Simulation summary

formula	symmetry	method	result
Zr₂Ti₄Ga₃C₃	C2/c, no. 15	DFT (r2SCAN)	resistivity times mean free path along worst axis 74.8 ×10⁻¹⁶ Ω m²
UCoSiC	P4/nmm	DFT (r2SCAN)	mean Bader basin volume (U) 18.0 Å³; mean Bader basin volume (Co) 13.1 Å³; mean Bader basin volume (Si) 9.9 Å³; mean Bader basin volume (C) 14.0 Å³
Zn₄MnOS₄	Cm, no. 8	hybrid DFT (HSE06)	calculated band gap 2.60 eV
C12H8CaN2O6	P21/c	r2SCAN+rVV10	elastic constant (C44) 21.8 GPa; elastic constant (C55) 6.4 GPa; elastic constant (C66) 11.5 GPa; elastic constant (C15) 1.5 GPa; elastic constant (C25) 0.6 GPa; elastic constant (C35) 7.6 GPa
BaMg₃₀CrO₃₂	P4/mmm, no. 123	r2SCAN+U	net moment 0.06 μB/atom
Ga2Te2S	Cc	r2SCAN+rVV10	hole mass (at 2° from [10−1]) 0.82 m_e; hole mass (along b) 0.92 m_e; hole mass (at 21° from the normal to the ab plane) 1.2 m_e
SrUP₂S₈	P4₂/mbc, no. 135	hybrid DFT (HSE06)	calculated least direct gap 2.56 eV
SrY4Rh5	P4/mmm	DFT (r2SCAN)	states at the Fermi level per eV per atom of its element (Sr 4d) 0.33; states at the Fermi level per eV per atom of its element (Y 4d) 0.29; states at the Fermi level per eV per atom of its element (Rh 4d) 0.37
MgAu₆Zn₈	R3̄, no. 148	DFT (r2SCAN)	unscreened plasma energy of free electrons 6.51 eV; least unscreened plasma energy over polarisations 6.44 eV; plasmonic quality −ε1/ε2 at 633 nm 0.41; sunlight absorbed by an opaque piece 28 %; daylight through a 10 nm film 27 %; width of hyperbolic range 0.00 eV
Ca₃Al₂	C2/c, no. 15	DFT (r2SCAN)	elastic constant (C44) 21.1 GPa; elastic constant (C55) 28.7 GPa; elastic constant (C66) 21.4 GPa; elastic constant (C15) -14.8 GPa; elastic constant (C25) 10.2 GPa; elastic constant (C35) -2.4 GPa
LiH₂SI	Pmma, no. 51	r2SCAN+rVV10	mean Bader charge (Li) 0.91 e; mean Bader charge (H) 0.06 e; mean Bader charge (S) -0.23 e; mean Bader charge (I) -0.79 e
AuAlS₂	C2/c, no. 15	DFT (r2SCAN)	electron mass (at 26° from c) 0.16 m_e; electron mass (along b) 0.37 m_e; electron mass (at 19° from [101]) 0.78 m_e